DFT results

According to WC, scandium(III) nitride (I4/mmm, tetragonal) (with +1.6% equibiaxial strain applied parallel to (001)) has a near-Fermi-level density of states (DOS, window half-width ≈ 0.4 eV) of 0.038 states/eV per atom.

At the r²SCAN level, Co3GdB2 (P6/mmm, hexagonal) shows a near-Fermi-level density of states (DOS, window half-width ≈ 0.4 eV) of 0.436 states/eV per atom, a degree of spin polarisation around EF of -13.35 % and a largest on-site spin moment of 6.979 μ_B.